DFT results

## Y2HfRh2 in P4/mbm, neutral Hf vacancy, 30-atom cell
MS2 results
DOS within ~0.4 eV of E_F: 0.724 states/eV per atom

## ordered MoS₀.₅SeTe₀.₅ in R3m, #160, neutral Te monovacancy (VTe), 24-atom supercell, elemental reference states
HSE results
remark: doubtful: it includes the strain energy of another functional's geometry
defect formation enthalpy ΔH_f: 2.06 eV

## (100)-oriented Ba₄SbBiO surface in I4mm, #107, film thickness 7.8 Å
r²SCAN results
average nearest-neighbour interatomic distance: 2.959 angstrom
slab thickness between the outermost nuclei: 5.924 angstrom
shortest interatomic contact: 2.569 angstrom

## (001)-oriented ScAgSe₂ surface in P2₁2₁2₁, #19, film thickness 13.1 Å
r²SCAN results
EA: 4.96 eV

## YIrAsO in P4/nmm, #129, Sn at the Ir position (SnIr), 1 in every 8 substituted
r²SCAN results
remark: doubtful: the result may have an error that comes from the set-up or the analysis
doped-site bond distance d_avg, averaged over the 4 nearest neighbours: 2.786 angstrom

## Sc₂PTe₂, ultrathin sheet
r2SCAN+SOC results
work function: 5.69 eV

## MgPt5Al2 in I4/mmm, (100) surface, 8.0 Å film
HSE12 results
DOS within ~0.2 eV of E_F: 0.291 states/eV per atom

## V₃Te₂ in I4/mmm, #139, Se at the Te position (Se(Te)), 1 in every 10 substituted
vdW-DF-cx results
remark: doubtful: it includes the strain energy of another functional's geometry
energy of substitution: -0.76 eV